We ran DFT (PBE) on PbSi₂Ge₃ [Pmn2₁, No. 31] and found that its enthalpy of formation is 0.16 eV per atom.
When K₃BrI₂(101̄0) surface [P3̄m1, No. 164] (8.6 Å film) is calculated with DFT (PBE), the nearest-neighbor distance averaged over all atoms is 3.296 Å, the slab thickness between the outermost nuclei is 7.566 Å and the shortest interatomic distance d_min is 3.118 Å.
When wurtzite InN(101̄0) surface (9.3 Å film) is calculated with DFT (PBE), the surface energy γ is 1.19 J/m2.
When HfRh₃(111) surface [Pm3̄m, No. 221] (6.8 Å film) is calculated with DFT (PBE), the nearest-neighbor distance averaged over all atoms is 2.730 Å, the slab thickness between the outermost nuclei is 4.434 Å and the shortest interatomic distance d_min is 2.717 Å.
We ran DFT (PBE) on SnSi₂Ge₃(010) surface [Imm2, No. 44] (18.4 Å film, hydrogen-capped) and found that its slab thickness between the outermost non-H nuclei is 16.55 Å and its smallest separation between two non-hydrogen atoms is 2.414 Å.
When Na₆ZnSn₂(010) surface [C2/m, No. 12] (10.9 Å film) is calculated with DFT (PBEsol), the nearest-neighbor distance averaged over all atoms is 2.916 Å, the slab thickness between the outermost nuclei is 8.463 Å and the shortest interatomic distance d_min is 2.553 Å.
We ran DFT (PBEsol) on Au3Ag [C2/m] and found that its calculated bandgap is 0.00 eV.
We ran DFT (PBEsol) on neutral antisite As on the Ga sublattice (As_Ga) (site 1 of 2) in Ga₃AlN₂As₂ [Cmm2, No. 35] (32-atom cell) and found that its displacement d_max of the most displaced host atom is 0.319 Å.